DFT results

We ran r²SCAN shifted to the HSE06 gap on AlAsGaP in R3m, #160 and found that its long-wavelength refractive index is 2.92, its electronic contribution to the dielectric constant is 8.52, its index of refraction at 589 nm is 3.23, its long-wavelength birefringence is 0.016, its Δn at 589 nm is 0.011 and its energy at which direct absorption first reaches 1 per micrometre is 2.26 eV.

When CoLi$_{3}$Ni$_{2}$O$_{6}$ in C2/m, #12 is calculated with r²SCAN+U shifted to the HSE06 gap, the long-wavelength refractive index is 2.37, the electronic contribution to the dielectric constant is 5.62, the index of refraction at 589 nm is 2.72, the long-wavelength birefringence is 0.428, the Δn at 589 nm is 0.570 and the energy at which direct absorption first reaches 1 per micrometre is 2.19 eV.

We ran r²SCAN+rVV10 shifted to the HSE06 gap on SrAg2NpCl8 in P-1 and found that its long-wavelength refractive index is 1.86, its electronic contribution to the dielectric constant is 3.47, its index of refraction at 589 nm is 1.93, its long-wavelength birefringence is 0.106, its Δn at 589 nm is 0.169 and its energy at which direct absorption first reaches 1 per micrometre is 2.46 eV.

We ran r²SCAN shifted to the HSE06 gap on Na2Pb3ZrS6 in C2/m and found that its long-wavelength refractive index is 2.83, its electronic contribution to the dielectric constant is 8.03, its index of refraction at 589 nm is 3.21, its long-wavelength birefringence is 0.231, its Δn at 589 nm is 0.417 and its energy at which direct absorption first reaches 1 per micrometre is 2.48 eV.